PBEsol gives the (10-11) facet of Pt2CuIn4 (R-3m, no. 166) (11.0 Å thin film) a surface energy σ of 0.85 J/m2.